We ran r2SCAN on the (210) surface of α-ZrSi (Pnma) and found that its electron work function is 4.13 eV.

We ran r2SCAN+rVV10 on the Sc6Te2Se (100) surface (Pnma, no. 62) and found that its electron work function is 3.77 eV.